r2SCAN predicts that H_O (one H on an O site) in amorphous In-Ga-Sn oxide with In:Ga:Sn = 1:1:1 (charge 0, with H bonded to Ga at 1.67 Å, Sn at 2.02 Å, In at 2.40 Å, and 2.45 Å from the nearest O) (remark: a learned potential made the glass) has a Bader net charge on hydrogen of -0.50 e. r2SCAN predicts that an extra H atom in amorphous Ta75Si25 (in one cell, at the highest saddle of the easiest endless path, with nearby atoms Ta 1.84, Ta 1.87, Ta 1.87 Å away) (remark: a learned potential made the glass) has a H net atomic charge (Bader partitioning) of -0.65 e, an estimated hydrogen partial volume v_H of 2.7 Å³ and a maximum host-atom displacement d_max (found for tantalum) of 0.13 Å. r2SCAN gives an O vacancy holding one H in amorphous In-Nb oxide (In:Nb = 5:1) (charge 0, with H bonded to In at 1.77 Å, Nb at 1.96 Å, and 2.17 Å from the nearest O) (remark: a learned potential made the glass) a Bader net charge on hydrogen of -0.40 e. r2SCAN gives an O vacancy occupied by a single H atom in a-SnO₂ (charge 0, with H bonded to Sn at 1.72 Å, Sn at 2.07 Å, and 2.38 Å from the nearest O) (remark: a learned potential made the glass) a Bader net charge on hydrogen of -0.38 e.